Calculated properties

Task: estimate the r2SCAN+rVV10 result for Cs₃Lu₂Cl₉ in R3̄c (temperature: 300 K).
Answer: lattice thermal conductivity 0.45 W m⁻¹ K⁻¹, monoisotopic lattice thermal conductivity 0.46 W m⁻¹ K⁻¹, lattice thermal conductivity at a crystallite size of 100 nm 0.40 W m⁻¹ K⁻¹, lattice component of thermal diffusivity 0.35 mm²/s, volumetric heat capacity at constant volume 1.30 MJ/(m³ K) and anharmonic phonon linewidth as a percentage of phonon frequency (weighted by heat capacity) 5.6

Task: estimate the r2SCAN result for CsHf2(PO4)3 in R-3c.
Answer: average on-site IFC (Cs) 49 N/m, average on-site IFC (Hf) 409 N/m, average on-site IFC (P) 1019 N/m and average on-site IFC (O) 353 N/m

Task: estimate the r2SCAN+SOC result for holes in orthorhombic PdS2 in Pbca (remark: The undoped crystal's own electrons and holes change the coefficient by 10 μV/K or more up to 10¹⁹ per cm³ at 300 K, up to 10²⁰ at 600 K and up to 10²⁰ at 900 K, and the second set's often at heavier doping and lower temperature too. Those values, of which some even have their sign reversed, hang on the gap, and on giving electrons and holes the same relaxation time. r2SCAN usually makes a gap too narrow. HSE06 gives these bands a gap of 0.86 eV).
Answer: peak thermoelectric power factor per relaxation time at 900 K for a thermopower magnitude of 100 μV/K or more 21 ×10¹⁰ W/(m K² s)

Task: estimate the r2SCAN+rVV10 result for Cd₅TeS₄ in I4̄m2.
Answer: formation energy per atom -0.71 eV per atom

Q: What does r2SCAN give for BaTaSbO6 in P-31c (at 300 K)?
A: The lattice contribution to the thermal conductivity parallel to a is 5.5 W m⁻¹ K⁻¹, the lattice thermal conductivity κl in the b direction is 5.5 W m⁻¹ K⁻¹ and the κL along c is 2.4 W m⁻¹ K⁻¹.

Task: estimate the r2SCAN+SOC result for hole transport in B2 TiOs in Pm3̄m (remark: The undoped crystal's own electrons and holes change the coefficient by 10 μV/K or more up to 10²¹ per cm³ at 300 K, up to 10²¹ at 600 K and up to 10²¹ at 900 K, and the second set's often at heavier doping and lower temperature too. Those values hang on the overlap, and on giving electrons and holes the same relaxation time. HSE06 gives these bands no gap).
Answer: thermopower at 600 K for a doping level of 1e+18 cm⁻³ 6 uV/K, thermopower at 600 K for a doping level of 1e+19 cm⁻³ 6 uV/K, thermopower at 600 K for a doping level of 1e+20 cm⁻³ 6 uV/K and thermopower at 600 K for a doping level of 1e+21 cm⁻³ 8 uV/K

Q: What does r2SCAN+SOC give for C5H4Cl2Cu3N3 in P21/m (remark: The undoped crystal's own electrons and holes change the coefficient by 10 μV/K or more up to 10¹⁸ per cm³ at 600 K and up to 10²⁰ at 900 K, and the second set's often at heavier doping and lower temperature too. Those values, of which some even have their sign reversed, hang on the gap, and on giving electrons and holes the same relaxation time. r2SCAN usually makes a gap too narrow. HSE06 gives these bands a gap of 2.11 eV; The holes are so heavy that they may hop rather than move in bands, which the calculation assumes)?
A: The intrinsic thermopower at 600 K with a scattering rate proportional to the density of states is -775 uV/K and the intrinsic thermopower at 900 K with a scattering rate proportional to the density of states is -551 uV/K.

Task: estimate the r2SCAN+rVV10 result for C₅H₅ClCuN₂O₃ in C2/c.
Answer: max. phonon frequency 3556 cm⁻¹, highest LO phonon frequency at Γ 3556 cm⁻¹, average phonon frequency 950 cm⁻¹, Debye temperature ΘD based on the mean phonon frequency ⟨ω⟩ 1823 K, largest phonon band gap 1466 cm⁻¹ and vibrational energy at 0 K 176.7 meV atom⁻¹